{"compound": "Mn3SeS2", "space_group": "No. 139", "method": "r2SCAN+rVV10", "calculated band gap [eV]": 1.49}